Computed values

HSE06@PBE run on BaCaF4 (space group R-3m), +1.5% biaxial strain in the (11-20) plane finished: computed direct gap E_g,dir = 8.761 eV
PBEsol run on Sn6AgCuAu4 (space group #156), +1% uniaxial strain along [0001] (remark: doubtful) finished: strain energy = 0.948 meV per atom
SevenNet-0 (machine-learned potential) run on Ni3Si5P (space group #156) (remark: without LO-TO splitting) finished: ω_max(Γ) = 370 cm^-1
PET-OMat-S (machine-learned potential) run on ordered ZnGe0.5Si0.5N2 (space group #7) finished: ΔH_f = -0.54 eV/atom
PBEsol run on tetragonal Ruddlesden–Popper Ni3La4O10 finished: electronic DOS in a window of about ±0.4 eV centered on the Fermi energy = 0.235 states/eV per atom, spin polarisation of the electronic states near the Fermi level = -4.70 %
LDA run on Zr2TaNbN4 (space group Pmm2), -1% biaxial strain in the (001) plane finished: electronic DOS in a window of about ±0.2 eV centered on the Fermi energy = 0.323 states/eV per atom
WC run on LuTeF (space group #166) (remark: doubtful: the gap is so narrow that the bands may be inverted) finished: hole effective mass (harmonic mean over directions) = 0.237 m_0
PET-MAD-S 1.6 (machine-learned potential) run on ordered InAs0.25Sb0.75 (space group #115) finished: volume per atom = 33.2 Å³/atom